Cs<sub>3</sub>HgBr<sub>5</sub> (010) (Pnma), outermost layer Cs, subsurface Br by r2SCAN+rVV10 -> change in distance of the outermost Cs atoms from the slab midplane on relaxation -0.34 Å
Sr2CoWO6 (P-1), (001) surface, ending in half a plane of Co over O by r2SCAN+U -> change in distance of the outermost Co atoms from the slab midplane on relaxation -0.59 Å
Ca2Al3Si4 (Cmc21), (010) surface, ending in Al over 2 Si by DFT (r2SCAN) -> change in distance of the outermost Al atoms from the slab midplane on relaxation -0.26 Å
ZrRh (Pnma), (001) surface, ending in Zr over Rh by DFT (r2SCAN) -> change in distance of the outermost Zr atoms from the slab midplane on relaxation -0.19 Å
IrSn<sub>2</sub> (110) (Fm-3m), outermost layer half a plane of IrSn<sub>2</sub>, subsurface IrSn<sub>2</sub> by DFT (r2SCAN) -> change in distance of the outermost Ir atoms from the slab midplane on relaxation -0.24 Å, change in distance of the outermost Sn atoms from the slab midplane on relaxation -0.12 Å
cubic SrSnO<sub>3</sub> (110) (Pm-3m), outermost layer half a plane of O, subsurface SrSnO by DFT (r2SCAN) -> change in distance of the outermost O atoms from the slab midplane on relaxation -0.46 Å
ScZr<sub>3</sub>N (110) (Pm-3m), outermost layer half a plane of ScZrN, subsurface 2 Zr by DFT (r2SCAN) -> change in distance of the outermost Sc atoms from the slab midplane on relaxation -0.12 Å, change in distance of the outermost Zr atoms from the slab midplane on relaxation 0.01 Å, change in distance of the outermost N atoms from the slab midplane on relaxation -0.95 Å
SnO (Pmn21), (120) surface, ending in O over Sn by r2SCAN+rVV10 -> change in distance of the outermost O atoms from the slab midplane on relaxation -0.42 Å
Ca<sub>2</sub>P<sub>2</sub>S<sub>6</sub> (100) (P2<sub>1</sub>/c), outermost layer S, subsurface S and Ca by DFT (r2SCAN) -> change in distance of the outermost S atoms from the slab midplane on relaxation -0.13 Å
YScCu (101) (Pnma), outermost layer YCu, subsurface Y by DFT (r2SCAN) -> change in distance of the outermost Cu atoms from the slab midplane on relaxation -0.45 Å, change in distance of the outermost Y atoms from the slab midplane on relaxation -0.07 Å
PrTe2Se (Cmcm), (010) surface, ending in 2 Te over Pr by r2SCAN+rVV10 -> change in distance of the outermost Te atoms from the slab midplane on relaxation 0.00 Å
LaMgPd (10-10) (P-62m), outermost layer La, subsurface Pd by DFT (r2SCAN) -> change in distance of the outermost La atoms from the slab midplane on relaxation -0.17 Å
Cr<sub>3</sub>Si<sub>4</sub> (110) (I4/mmm), outermost layer Cr<sub>3</sub>Si<sub>4</sub>, subsurface Cr<sub>3</sub>Si<sub>4</sub> by DFT (r2SCAN) -> change in distance of the outermost Si atoms from the slab midplane on relaxation 0.08 Å
Eu<sub>5</sub>Pb<sub>3</sub> (100) (I4/mcm), outermost layer Eu, subsurface Pb by DFT (r2SCAN) -> change in distance of the outermost Eu atoms from the slab midplane on relaxation -0.10 Å
Rb<sub>4</sub>CaBr<sub>6</sub> (11-20) (R-3c), outermost layer 2 Rb, subsurface 2 Br by r2SCAN+rVV10 -> change in distance of the outermost Rb atoms from the slab midplane on relaxation -0.23 Å
V<sub>2</sub>Te<sub>9</sub> (110) (C2/c), outermost layer 2 Te, subsurface V by r2SCAN+rVV10 -> change in distance of the outermost Te atoms from the slab midplane on relaxation 0.11 Å
Li<sub>4</sub>GeO<sub>4</sub> (111) (Cmcm), outermost layer Li, subsurface O and 2 Li by DFT (r2SCAN) -> change in distance of the outermost Li atoms from the slab midplane on relaxation -0.42 Å
Y<sub>3</sub>Mg<sub>3</sub>AgAu<sub>2</sub> (10-10) (P-62m), outermost layer half a plane of YMgAg, subsurface Mg by DFT (r2SCAN) -> change in distance of the outermost Ag atoms from the slab midplane on relaxation -0.15 Å, change in distance of the outermost Y atoms from the slab midplane on relaxation -0.38 Å, change in distance of the outermost Mg atoms from the slab midplane on relaxation -0.21 Å
Sr<sub>2</sub>Pt<sub>3</sub>AuGa<sub>4</sub> (112) (P-4m2), outermost layer PtGa, subsurface Sr<sub>2</sub>PtAuGa<sub>2</sub> by DFT (r2SCAN) -> change in distance of the outermost Ga atoms from the slab midplane on relaxation -0.15 Å, change in distance of the outermost Pt atoms from the slab midplane on relaxation -0.49 Å
corundum-type Mg<sub>4</sub>Nb<sub>2</sub>O<sub>9</sub> (10-11), outermost layer O (out of 3 O), subsurface Mg (out of Mg<sub>2</sub>Nb), O (out of 3 O), 2 O (out of 3 O), MgNb (out of Mg<sub>2</sub>Nb), 2 O (out of 3 O) and Mg<sub>2</sub>Nb by DFT (r2SCAN) -> change in distance of the outermost O atoms from the slab midplane on relaxation -0.10 Å
MgIn (100) (P4/mmm), outermost layer half a plane of Mg, subsurface In by DFT (r2SCAN) -> change in distance of the outermost Mg atoms from the slab midplane on relaxation -0.22 Å
CdS (10-10) (P6<sub>3</sub>mc), outermost layer CdS, subsurface CdS by r2SCAN+rVV10 -> change in distance of the outermost S atoms from the slab midplane on relaxation 0.25 Å
Ni<sub>2</sub>Mn<sub>3</sub>O<sub>8</sub> (31-1) (C2/m), outermost layer O, subsurface MnO<sub>2</sub> by r2SCAN+U -> change in distance of the outermost O atoms from the slab midplane on relaxation -0.08 Å
PdTe (R3m), (11-20) surface, ending in Te over Pd by DFT (r2SCAN) -> change in distance of the outermost Te atoms from the slab midplane on relaxation 0.07 Å
U<sub>4</sub>Al<sub>7</sub>Si<sub>5</sub> (112) (I4/mmm), outermost layer U<sub>4</sub>Al<sub>7</sub>Si<sub>5</sub>, subsurface U<sub>4</sub>Al<sub>7</sub>Si<sub>5</sub> by DFT (r2SCAN) -> change in distance of the outermost Si atoms from the slab midplane on relaxation 0.00 Å
ordered Hf<sub>0.8</sub>Ti<sub>0.2</sub>C (001) (I4/m), outermost layer Hf<sub>4</sub>TiC<sub>5</sub>, subsurface Hf<sub>4</sub>TiC<sub>5</sub> by DFT (r2SCAN) -> change in distance of the outermost Hf atoms from the slab midplane on relaxation -0.06 Å, change in distance of the outermost Ti atoms from the slab midplane on relaxation -0.18 Å, change in distance of the outermost C atoms from the slab midplane on relaxation -0.01 Å
Al<sub>2</sub>SeO<sub>6</sub> (100) (Pnnm), outermost layer 2 O, subsurface O by DFT (r2SCAN) -> change in distance of the outermost O atoms from the slab midplane on relaxation -0.09 Å
Y<sub>2</sub>HfO<sub>5</sub> (100) (Cmcm), outermost layer Y<sub>2</sub>HfO<sub>5</sub>, subsurface Y<sub>2</sub>HfO<sub>5</sub> by DFT (r2SCAN) -> change in distance of the outermost Y atoms from the slab midplane on relaxation -0.01 Å, change in distance of the outermost Hf atoms from the slab midplane on relaxation -0.22 Å
Zr<sub>2</sub>Pd<sub>2</sub>Au (110) (Cmcm), outermost layer Pd, subsurface Zr by DFT (r2SCAN) -> change in distance of the outermost Pd atoms from the slab midplane on relaxation -0.22 Å
Sc<sub>2</sub>Se<sub>3</sub> (131) (C2/m), outermost layer Sc<sub>2</sub>Se<sub>3</sub>, subsurface Sc<sub>2</sub>Se<sub>3</sub> by DFT (r2SCAN) -> change in distance of the outermost Sc atoms from the slab midplane on relaxation -0.17 Å
perovskite YCrO<sub>3</sub> (121), outermost layer O, subsurface 3 O by r2SCAN+U -> change in distance of the outermost O atoms from the slab midplane on relaxation -0.19 Å
DyMo<sub>6</sub>S<sub>8</sub> (11-20) (R-3), outermost layer half a plane of S, subsurface half a plane of S and Mo by DFT (r2SCAN) -> change in distance of the outermost S atoms from the slab midplane on relaxation 0.07 Å